Formula  Case  Theory  Remark  Result
low-cristobalite SiO$_{2}$(101) with 4.9 single silanol groups per square nanometre  reaction O-Sc(C5H5)2* + O3 → O-Sc(C5H5)(C5H5O3)* (oxidant's insertion; following O-H* + ScCp3 → O-Sc(C5H5)2* + CpH; the grafted Sc is bonded to one O and one OH of the surface), in-plane supercell area 1.63 nm²  r2SCAN+rVV10  -  zero-point correction to the activation barrier (from the adsorbed state) 0.00 eV; zero-point correction to the transition-state energy (relative to the separated reactants) 0.05 eV; zero-point correction to the adsorption energy before reaction 0.05 eV; zero-point correction to the reaction energy (from the separated reactants to the product) 0.12 eV
β-Si3N4(0001) with 6.0 NH2 and 6.0 NH per nm²  etch step (*N)GeF3 + HF(g) → *NH + GeF4(g) (HF breaking the last Ge-N back bond; once the site has reacted with 2 HF; Ge in place of the reacting Si atom; the site also has a dative bond to *NH; the site also has a dative bond to *NH2), 1.50 nm² cell  r2SCAN+rVV10  other bonds change too; the reference surface relaxed to a lower form  zero-point correction to the activation barrier (from the adsorbed state) -0.09 eV; zero-point correction to the transition-state energy (relative to the separated reactants) -0.04 eV; zero-point correction to the reaction energy (from the separated reactants to the separated products) 0.04 eV
Ge(001) 2×1 surface without co-adsorbates  reaction SiHCl2* → SiHCl* + Cl* (decomposition of an adsorbed fragment; the group's Cl moves to a surface Ge atom that is bonded to its site, and its Si atom bonds to a surface Ge atom that is bonded to its site) at neighbouring atoms of two dimers in one row (Ge-SiHCl2 and Ge-H), in-plane supercell area 2.56 nm²  r2SCAN+rVV10  the reference surface relaxed to a lower form  zero-point correction to the activation barrier -0.02 eV